Formula; Symmetry; Method; Result
Zr3WMn8; P1; r2SCAN meta-GGA; "average partial charge on zirconium by Bader partitioning 1.28 e; average partial charge on tungsten by Bader partitioning -0.61 e; average partial charge on manganese by Bader partitioning -0.40 e"
Ge2SiSe4; P21/c; r²SCAN+rVV10; "average partial charge on germanium by Bader partitioning 0.73 e; average partial charge on silicon by Bader partitioning 2.22 e; average partial charge on selenium by Bader partitioning -0.92 e"
K4IO6; R-3c; r2SCAN meta-GGA; "average partial charge on potassium by Bader partitioning 0.86 e; average partial charge on iodine by Bader partitioning 3.59 e; average partial charge on oxygen by Bader partitioning -1.17 e"
CoAl6Si2; P-62m; r2SCAN meta-GGA; "average partial charge on cobalt by Bader partitioning -4.53 e; average partial charge on aluminum by Bader partitioning 1.61 e; average partial charge on silicon by Bader partitioning -2.56 e"